{"compound": "Pt(111)/GaO2H(100) interface", "method": "r²SCAN+rVV10", "remark": "this method failed a lab check: work of separation", "interfacial work of separation [J/m2]": 0.564}